## intermetallic MgPtIn, (100) slab, ca. 14 Å thick, outermost indium exchanged for aluminum
r²SCAN results
density of states within about 0.2 eV of the Fermi level: 0.236 states/eV per atom

## In3AlP4 (space group I-42m), Pb substituting for In (site 1 of 2), 1 in 12
MACE-MPA-0 (machine-learned potential) results
substitution energy: 1.4 eV

## Sc4RuCu2Ga (space group R-3m), (10-10) surface, 6.6 Å film
PET-OMAD-S (machine-learned potential) results
surface energy: 1.6 J/m2

## vanadium germanide V<sub>5</sub>Ge (space group #65), (100) surface, 4.1 Å thick film
r²SCAN+D3(BJ)-ATM+SOC results
surface energy: 2.7 J/m2

## intermetallic Nb<sub>2</sub>PtAl<sub>3</sub>(10-10) surface (space group #194), 13.5 Å thick film
r²SCAN results
mean distance to the nearest neighbour: 2.614 Å
distance between the film's outermost nuclei: 12.25 Å
shortest distance between two atoms: 2.426 Å

## barium palladium copper phosphide BaPdCu<sub>5</sub>P<sub>2</sub> (space group #123), As replacing P (As<sub>P</sub>), substitution level 1/8
r²SCAN results
substitution energy: 0.2 eV

## intermetallic CaAuZn<sub>3</sub> (space group #15), neutral Au monovacancy (V<sub>Au</sub>), 30-site supercell
HSE06 results
density of states within about 0.4 eV of the Fermi level: 0.387 states/eV per atom

## Ti4Ir3 (space group P-1), (010) surface, 11.5 Å film
HSE06 results
density of states within about 0.2 eV of the Fermi level: 0.549 states/eV per atom